- a-SiO2 with a surface OH coverage of 4.1 per nm², reaction O-[C3H9Si]* + Hf(NEtMe)4 → O-Hf(NEtMe)3* + [C3H9Si]NEtMe (Hf(NEtMe)4 = tetrakis(ethylmethylamido)hafnium) at a full inhibitor layer of (dimethylamino)trimethylsilane (bound by SiMe3(NMe2) + H* → SiC3H9* + C2H7N; 2.8 per nm²), less one molecule per cell,, 1.45 nm² surface unit cell, gas-phase pressure of 10 Pa: transition-state theory on HSE06-D3(BJ)//r²SCAN+rVV10 (remark: not checked against measurements; one patch of a glass that a learned potential made; the slab has a lower form; with estimated vibrations) log10(k/s⁻¹) from the adsorbed state at 250 °C -15.9